reaction RuI(CO)3(g) → RuI(CO)2(g) + CO(g) | B2GP-PLYP-D3(BJ)//ωB97X-D3(BJ) (remark: not checked against measurements) | ΔE_diss(0 K) 1.40 eV
2D SnSe (monolayer, SnS prototype), at +2% biaxial strain, in a form with the cell's two metals shifted opposite ways, on the polar form's lattice | r2SCAN+rVV10 (remark: not checked against measurements) | energy difference ΔE relative to the polar phase 80.83 meV per 4-atom cell
a-Si2N2O with NH2, OH and NH surface densities of 1.7, 3.4 and 3.4 nm⁻², reaction NH2* + aniline → NHPh* + NH3, surface cell area 1.18 nm² | r2SCAN+rVV10 (remark: not checked against measurements; its edge-sharing tetrahedra may be unusually reactive; one patch of a glass that a learned potential made; the slab has a lower form) | reaction energy from the separated reactants to the adsorbed products -0.63 eV | net reaction energy with reactants and products at infinite separation -0.23 eV | energy cost of desorbing the volatile by-product 0.40 eV
O2 on Pt(111) | rev-vdW-DF2 (remark: this method missed its lab check) | energy of adsorption (negative = exothermic) -0.86 eV | ΔE_form (ref. H2O(g) and H2(g)) 3.99 eV
reaction Ru(Cp)* → Ru(cyclo[CCHCHCHCH])* + H* on Ru(0001) | rev-vdW-DF2 (remark: this method missed its lab check) | activation energy from the adsorbed reactant 0.96 eV
clean Cu(111) surface, Si atom (bonded to 3 H, and to 3 Cu of the surface) of intact adsorbed SiH3, coverage 1.14 × 10¹⁴ cm⁻² | r2SCAN on r2SCAN+rVV10 geometries | ground-state Bader charge of Si 1.79 e | final-state Bader charge of Si, including the core-hole charge 0.86 e | adsorbate's uptake of Bader electrons in response to core ionisation (overstates the charge transfer) 0.93
the aqueous oxidation of the Si-Si bond of Si(SiH3)2(OH)-SiH3 (a cluster model of silicon) by H2O2 with HF, 3 further explicit waters, etchant at 1 mol/L, its parts already together, one-step oxidation | PBE0-D3(BJ)/SMD//B3LYP-D4 (remark: this method missed its lab check) | Gibbs free energy of the reactant complex relative to the separated reactants at 25 °C 15.7 kJ mol⁻¹ | Gibbs energy of the transition state relative to the separated reactants (2 Si-O bonds form, Si-Si breaks, O-O breaks and 3 H transfers, 25 °C) 91.1 kJ/mol | Gibbs free energy of the product complex relative to the separated reactants at 25 °C -483.0 kJ mol⁻¹
gaseous OSiMe3⁻, singlet, anion of: trimethylsiloxyl radical | ωB97X-D3(BJ) | zero-point energy EZP 3.062 eV
benzene adsorbed on bare Co(0001), coverage 1.19 per nm², intact | rev-vdW-DF2 | shortest C-Co bond length between adsorbate and surface 2.02 Å
amorphous In-Ga-Zn-O (In:Ga:Zn = 1:4:1), O atom (bonded to 2 Ga and 2 Zn; 2.87 Å from the defect) at interstitial H (charge -1; as H on metal; nearest metals Ga at 1.6 Å, Ga at 2.9 Å, Ga at 3.1 Å, In at 3.2 Å and In at 3.2 Å) | r²SCAN (remark: such values missed their lab check; a learned potential made the glass; usually not the lowest form at this charge; includes a lasting rearrangement of the glass) | ¹⁷O quadrupole coupling constant (C_Q) 2.72 MHz | quadrupolar asymmetry parameter ηQ 0.50
SmAlO3 [Pnma] | GGA-PBEsol | total (electronic + ionic) dielectric constant (at 0 K) 19.1
(111) surface of silicon with every outermost atom terminated by a single hydrogen atom, etch step (*Si)3Si• + CH3F(g) → (*Si)3SiF + CH3(g) (the dangling bond taking F from CH3F), cell area 1.15 nm² | HSE06-D3(BJ)//r2SCAN+rVV10 with a CCSD(T) cluster correction (remark: this method missed its lab check on barriers; semilocal DFT tends to lower or remove radicals' barriers) | ΔE‡ relative to the adsorbed reactants 1.11 eV | ETS (relative to separated reactants) 0.97 eV | reverse activation energy relative to the adsorbed products 2.07 eV | effective activation energy Ea,eff (largest rise from any state to any subsequent state, desorption included) 1.11 eV
Ge-doped wurtzite Al0.75Sc0.25N with Ge on 6.25% of cation sites and charge-compensating vacancies on 2.08% of cation sites, 0 GPa, Al32Sc12Ge3N48 quasirandom supercell, single configuration | HSE (remark: not checked against measurements) | unit-cell edge length a 3.226 Å | c 5.014 Å
gas-phase reaction Al(CH3CH(CH2)CH3)2(EtCp) → Al(CH3CH(CH2)CH3)(EtCp) + CH3CH(CH2)CH3 | rev-vdW-DF2//PBE0-D3(BJ) (remark: not checked against measurements) | ΔHr(T = 298 K) 288.1 kJ mol⁻¹
O-vacancy defect near the interface of an amorphous HfO2 film on amorphous InGaZn4O7, 6.7 Å into the amorphous InGaZn4O7 from interface 1, total charge +1, reaction: H in the O vacancy → the vacancy + H on a nearby anion | r²SCAN (remark: one path at one site in one model; not checked against measurements) | forward barrier height 1.00 eV
V_O filled by two H in amorphous In-Ga-Zn-O, In:Ga:Zn = 5:1:6, Fermi level at the CB minimum, reservoirs ½O2 and ½H2 | HSE (remark: a learned potential made the glass; not checked against measurements; some of its traps are shallow in r2SCAN, and may ionise in a larger cell) | SD of E_form over sites (charge state 0) 0.31 eV